According to r²SCAN with HSE06 band edges, Ti-site Ge in PZT 50/50 (Pb<sub>2</sub>ZrTiO<sub>6</sub>) [R3m, No. 160] (remark: a further charge may be stable) has an only thermodynamically stable charge state of 0.00 e.

At the r²SCAN+rVV10 with HSE06 band edges level, Te-site S in Bi<sub>3</sub>SbTe<sub>6</sub> [R-3m, No. 166] (an ordered alloy, on the 6c site with 3 Bi neighbours at a mean 3.07 Å) (remark: this method missed its lab check) shows an only thermodynamically stable charge state of 0.00 e.

According to r²SCAN with HSE06 band edges, interstitial Ar in Al8SbAs7 [F-43m] (an ordered alloy) (remark: a lower state may be missing) has an only thermodynamically stable charge state of 0.00 e.

According to hybrid DFT (HSE06), interstitial Pd in rock-salt PbSe [Fm-3m] (remark: a lower state may be missing; a further charge may be stable; this method missed its lab check) has an only thermodynamically stable charge state of 0.00 e.

At the DD-RSH-CAM level, P-site As in GaAl<sub>3</sub>P<sub>4</sub> [P-43m, No. 215] (an ordered alloy) shows an only thermodynamically stable charge state of 0.00 e.

According to r²SCAN+rVV10 with HSE06 band edges, Sb-site P in Al<sub>4</sub>Sb<sub>3</sub>As [P-43m, No. 215] (an ordered alloy) has an only thermodynamically stable charge state of 0.00 e.

According to r²SCAN with HSE06 band edges, Y-site Gd in YAl<sub>3</sub>N<sub>4</sub> [Cm, No. 8] (an ordered alloy) has an only thermodynamically stable charge state of 0.00 e.

At the DD-RSH-CAM level, Pd at an interstitial site in gallium phosphide (GaP) (remark: a lower state may be missing; a further charge may be stable; a charge may not be stable; this method missed its lab check) shows an only thermodynamically stable charge state of 0.00 e.